Computed values

At the HSE06 hybrid DFT level, Ba4SrN2S2 (space group C2/m, no. 12) shows a shear modulus (VRH average) of 16.15 GPa, a Hill-averaged Young's modulus of 42.38 GPa, a largest normal-mode wavenumber at the simulation cell's Brillouin-zone center of 355.5 1/cm, an energy relative to the composition-weighted average of Sr5N2S2 and Ba5N2S2 in their C2/m forms of 10.3 meV/atom, a Poisson's ratio (Hill) of 0.312 and an isotropic aggregate V_P of 3.571 km s⁻¹.
At the DFT (PBEsol) level, Al3In2NAs4 (space group Imm2, no. 44) shows a K_0 of 75 GPa.
At the HSE06 hybrid DFT level, BaMg2Ag4 (space group I4/mmm, no. 139) shows a formation energy per atom of -0.2 eV atom⁻¹.
According to HSE06 hybrid DFT, Mg2CuAl (space group Amm2, no. 38) has a calculated band gap E_g of 0.0 eV.
At the r2SCAN meta-GGA level, Pb3Sn3Se2Te4 (space group C2/m, no. 12) ((010) in-plane biaxial strain of -1.5%) shows a calculated direct gap E_g,dir of 0.276 eV.
At the DFT (PBEsol) level, Ni6In5Sn (space group R32, no. 155) (shear strain of +0.75% between the [0001] and [1-100] directions) (remark: without LO-TO splitting) shows an ω_max(Γ) of 234 1/cm.
At the r2SCAN meta-GGA level, Cu2HgSiS4 (space group I-42m, no. 121) shows a shear modulus (VRH average) of 30.75 GPa, a Hill-averaged Young's modulus of 81.89 GPa, an elastic stiffness c11 of 109.6 GPa, an elastic stiffness c12 of 70.47 GPa and an elastic stiffness c13 of 67.07 GPa.
At the r2SCAN meta-GGA level, La2AgSi (space group Fm-3m, no. 225) shows a calculated band gap E_g of 0.0 eV.
At the MACE-MPA-0 (machine-learned potential) level, FeCu4S4 (space group I-42m, no. 121) (+3% axial strain along [001] at fixed cross-section) shows a lowest optical-branch frequency at the BZ center (negative for an imaginary mode) of 86.06 1/cm.
According to DFT (PBEsol), Rb2ZrF4Cl2 (space group C2/m, no. 12) has a calculated band gap E_g of 5.1 eV.
According to DFT (PBEsol), TlHCl (space group I4/mmm, no. 139) (remark: without LO-TO splitting) has an ω_max(Γ) of 4122 1/cm.
According to r2SCAN meta-GGA, LiNbIrTl (space group F-43m, no. 216) has a calculated density of 12.69 g/cm^3, a mean nearest-neighbour (NN) spacing of 2.763 angstrom, a unit-cell edge length a of 6.381 angstrom and a mean Tl-site bond distance (CN = 8) of 2.763 angstrom.